Compound; Symmetry; Case; Method; Result
Ru5Rh7; P2/m; neutral He interstitial, 24-atom cell; r²SCAN+rVV10; density of states within about 0.4 eV of the Fermi energy 0.976 states/eV per atom
Ti₃Ga; #223; neutral Vac(Ga), 32-atom simulation cell, Ga-rich chemical potentials; r²SCAN; E_form 4.09 eV